DFT results

detailed balance with unit sticking on optB88-vdW//rev-vdW-DF2 gives Al(C2H5)Cl2 adsorbate on RuAl(100), Al-terminated (remark: the same calculation in rev-vdW-DF2 missed its lab check on binding energies) a lg(k_des/s⁻¹) at T = 200 °C of -6.1, a lg(k_des/s⁻¹) at T = 300 °C of -2.0 and a lg(k_des/s⁻¹) at T = 400 °C of 1.0.
DD-RSH-CAM predicts that a silicon dopant on an aluminum site (SiAl) in wurtzite aluminium nitride [P6_3mc] has a distance between Si and its nearest neighbor N in the -1 charge state of 1.86 Å and an off-center displacement of Si (charge state -1) of 0.07 Å.
HSE06 on r²SCAN geometries predicts that an O atom (bonded to 1 In and 2 Ga; 2.97 Å from the defect) at an O vacancy (charge +2; the missing O was bonded to 2 In and 1 Ga; nearest metals In at 1.9 Å, In at 2.5 Å, Ga at 2.7 Å, Ga at 3.4 Å and In at 3.8 Å) in InGaZnO4 (amorphous, low density, 4.75 g/cm³) (remark: such values missed their lab check; a learned potential made the glass) has a ¹⁷O quadrupolar coupling constant C_Q of 5.01 MHz.
ωB97M-V/SMD//B3LYP-D4 predicts that the wet-etch step in which HF2⁻(aq) breaks the Si-Si bond of SiH2(OH)-Si(GeH3)3 (cluster model of SiGe) (3 further explicit waters, etchant at 1 mol/L, associative path) (remark: this method missed its lab check) has a free energy of activation ΔG_act (25 °C, max. rise from reactants or any prior minimum) of 56.5 kJ/mol, a log10 of the reaction rate per bond in 1/s from the Eyring equation at 25 °C with 1 M etchant of 2.9 and a log10 of the bimolecular Eyring rate constant per bond (L mol⁻¹ s⁻¹, 25 °C, dilute limit) of 2.9.
a collision-limit estimate on r²SCAN-D4//PBE0-D3(BJ) predicts that the gas-phase reaction [InMe]2 → 2 InMe (remark: not checked against measurements) has a log10 of an upper bound on the high-pressure rate constant in s⁻¹ at 200 °C of 10.7, a log10 of an upper bound on the high-pressure rate constant in s⁻¹ at 300 °C of 11.8 and a log10 of an upper bound on the high-pressure rate constant in s⁻¹ at 400 °C of 12.5.
scalar-relativistic Hartree-Fock gives a free pair of neutral calcium and mercury atoms (lowest electronic state found, head-on collision, by centre-of-mass energy) (remark: not checked against measurements) a classical turning point at 1 eV of 2.756 Å, a classical turning point at 3 eV of 2.279 Å, a classical turning point at 10 eV of 1.836 Å, a classical turning point at 30 eV of 1.478 Å, a classical turning point at 100 eV of 1.139 Å and a classical turning point at 300 eV of 0.877 Å.
DFT (r2SCAN) predicts that a Ga atom (neighbours O at 1.83, 1.83, 1.85 and 1.91 Å; nearest metal Ga at 2.96 Å; 3.72 Å from the defect) at an O vacancy (charge +1; the missing O was bonded to 2 Ga and 1 Zn; nearest metals Ga at 1.6 Å, Ga at 1.7 Å, Zn at 2.2 Å, Ga at 2.9 Å and Ga at 3.2 Å) in amorphous GaZnO_x (Ga/Zn = 5/1) (remark: a learned potential made the glass; this form is never the stable one in HSE06) has a local s spin magnetization inside the PAW sphere of 0.007 electrons, a p-projected spin density integrated over the atomic PAW sphere of 0.004 electrons and a local d spin magnetization in the PAW sphere of 0.001 electrons.
r²SCAN+rVV10 gives an unsupported 6-cation-layer ZrO2 (100) slab cleaved from the antipolar Pbca phase (indexed on a 10.1 × 5.3 × 5.1 Å cell, at +1.5% biaxial strain, bare) (remark: the same calculation in HSE06 missed its lab check; the k-mesh can miss a band edge) an ionisation energy from the bulk band edge (mean of both faces) of 7.87 eV.
HISS + one-dimensional multiphonon theory with HSE06 coupling predicts that a vacancy of P in zinc-blende InP [F-43m] (net spin 1 μB at charge 0 and 0 μB at charge -1) (remark: one charge is never the lowest (negative U); from an extrapolated curve; other routes probably dominate; such values missed their lab check badly, and real capture can be far faster) has a direct multiphonon hole capture cross-section at 300 K, charge state -1 of 3.8e-21 cm².
PBEsol on r²SCAN geometries gives a zinc dopant on a nitrogen site (ZnN) in zirconium(III) nitride [Fm-3m] (remark: not checked against measurements) a Zn impurity formation energy, referenced to bulk Zn and N2 of 6.63 eV.
DFT (r2SCAN) gives Re on W's site at the coherent twin boundary on (112) in W [Im-3m] (remark: not checked against measurements) a segregation energy at the site closest to the fault plane (negative = bound) of -0.154 eV and a ΔE_seg (most favorable site near the fault, negative = segregation favored) of -0.224 eV.
ωB97M-V//ωB97X-D3(BJ) predicts that gaseous Mo(iPrCp)H2⁺ (rearranged, cation of: dihydrido(isopropylcyclopentadienyl)molybdenum) has a lowest-energy spin multiplicity of 3.
rev-vdW-DF2 predicts that Rh(CH3COCHCOCH3)3 adsorbed on the (211) face of rhodium (acac: acetylacetonate) has a ZPE change on adsorption of -0.05 eV, a q_Bader(ads) of -0.07 e, a ΔWF on adsorption, 1.78 nm² per adsorbate of -1.33 eV and a largest harmonic frequency of the adsorbed species of 3116 cm^-1.
scalar-relativistic Hartree-Fock gives a free pair of neutral vanadium and chromium atoms (lowest electronic state found, spin-unrestricted) (remark: unlike r2SCAN's) a difference between the numbers of majority- and minority-spin electrons at 0.35 Å of 1.
PBE0-D3(BJ) predicts that the gas-phase reaction AlEt2Cl → AlEt2 + Cl (remark: not checked against measurements) has a bond dissociation energy at 298 K (as an enthalpy) of 499.9 kJ/mol and a reaction entropy at 298 K and 1 bar of 131 J/(mol K).
ωB97X-D3(BJ) (ωB97X-V for some structures) gives the gas-phase ligand exchange MoF6 + AlCl3 → MoClF5 + AlCl2F a singlet TS entropy with respect to the isolated reactants (step 1 of 2, 298 K, 1 bar) of -149.4 J/(mol K) and a zero-point vibrational energy (ZPVE) of the transition state relative to the separated reactants for singlet step 1 of 2 of 3.9 kJ/mol.
DFT (PBEsol) predicts that perovskite SrTiO3 with 1 Ga_Ti and 1 Nb_Ti substitutions in 4 formula units (lowest arrangement found, stress-free, space group P4) (remark: not checked against measurements) has a calculated bandgap of 1.7 eV.
r²SCAN+rVV10 predicts that the reaction Al (second layer) + Si (top layer) → Al (top layer) + Si (second layer) (direct exchange between the top two layers; the two bonded atoms swap places directly, with no adatom or vacancy to help) on clean Si(001)-2×1, strained by −1.5% in its plane (2.29 nm² cell) (remark: not checked against measurements; the reference surface relaxed to a lower form) has a reaction energy (negative = exothermic) of -0.41 eV and a ΔE_rxn, product at the best site found of -0.57 eV.
hybrid DFT (HSE06) gives a hydrogen–vacancy defect pair (H_{i}–V_{O}) in alpha-quartz silicon(IV) oxide [P3_221] (charge 0, spin 1/2, about C1 symmetry, nucleus: O with 2 Si at 1.62 to 1.64 Å, 1.64 Å from the atom with the most spin) (remark: this charge is never the stable one) a p-projected spin magnetization within the atom's PAW sphere of 0.052 electrons.
hybrid DFT (HSE06) predicts that a silicon dopant on a phosphorus site (SiP) in 3C-gallium monophosphide (remark: a further charge may be stable; not checked against measurements) has a maximum stable charge state of 0.00 e and a lower end of the stable charge-state range of -1 e.
ωB97M(2)//PBE0-D3(BJ) gives the gas-phase reaction AlH3 + NH3 → AlH2(NH2) + H2 (remark: not checked against measurements) a reaction enthalpy change, ΔH_rxn (298 K) of -89.0 kJ/mol.
r²SCAN on PBEsol geometries predicts that random vacancies on the Si sublattice of dinickel silicide [Pnma] (12.0 per 100 lattice sites, or 36% of the Si sites) (remark: the lattice partly rebuilt itself on relaxing; not fully relaxed) has an estimated relative weight of Si states in the Fermi-level PDOS of 3 % and an estimated relative weight of Ni states in the Fermi-level PDOS of 97 %.
rev-vdW-DF2//r²SCAN+rVV10 predicts that the removal of one surface atom as AlF3(g) on initially bare Al(100), after adsorbing 9.4 F per nm² (1.27 nm² cell) (remark: not checked against measurements; a rebuilt layer, which a real surface needn't reach; an upper bound) has a removal energy of the most easily removed site found, with surface species providing any ligands of 1.99 eV.
DD-PBE0 gives a-In-Ga-O (In:Ga = 1:5) containing an O_i defect (at a site where it rests at charge 0 as a peroxide ion, with O bonded to Ga at 1.88 Å, In at 2.13 Å, and O bonded to Ga at 1.86 Å, Fermi level at the conduction band minimum, against ½O2) (remark: a learned potential made the glass; not checked against measurements, and a related check on crystals missed; one site in one model; includes a lasting rearrangement of the glass) a defect formation energy, q = -2 of -2.62 eV.